First-principles data

hexagonal KBaAu₄ (space group P6/mmm, No. 191), element: Au by a learned potential, harmonic, on a structure that the potential relaxed and DFT didn't → frequency of the softest zone-centre optic mode with a machine-learning interatomic potential (negative when imaginary) 43 cm⁻¹, highest Γ-point phonon frequency without LO-TO splitting (machine-learning potential) 143 cm⁻¹, phonon ω_min over cell-doubling q (ML potential, < 0 if imaginary) 14 cm⁻¹, wavenumber of the largest imaginary mode from a machine-learned force field (written as negative, 0 if absent) 0 cm⁻¹, phonon ω_max (MLIP) 144 cm⁻¹, ⟨ωph⟩ (ML potential) 83 cm⁻¹
monoclinic ZnBeSe₂ (space group Cm, No. 8) by PET-MAD, harmonic (on a structure that the potential relaxed and DFT didn't) → frequency of the softest zone-centre optic mode with a machine-learning interatomic potential (negative when imaginary) 67 cm⁻¹, highest Γ-point phonon frequency without LO-TO splitting (machine-learning potential) 518 cm⁻¹, phonon ω_min over cell-doubling q (ML potential, < 0 if imaginary) 55 cm⁻¹, wavenumber of the largest imaginary mode from a machine-learned force field (written as negative, 0 if absent) 0 cm⁻¹, phonon ω_max (MLIP) 540 cm⁻¹, ⟨ωph⟩ (ML potential) 237 cm⁻¹